Calculated properties

[TASK] complex of one oxygen vacancy and 2 hydrogen atoms near the a-SiO2/a-InGaZnO4 interface, in the amorphous InGaZnO4, 2.2 Å away from interface 2 (remark: one site in one model; shallow levels aren't counted; the passivant doesn't stay bonded at the defect; a nearby site is lower; a lower state of another sort isn't counted; includes a wider rearrangement of the stack): equilibrium charge state for E_F = E_VBM of a-InGaZnO4 = 4 e, stable charge state with the Fermi level at the conduction band minimum of a-InGaZnO4 = 2 e